Calculated properties

crystal, symmetry, theory, minimum optical phonon frequency ω_min at the Γ point (imaginary modes negative) [cm⁻¹]
Au6TeSe6, R-3m, DFT-PBEsol, -38.74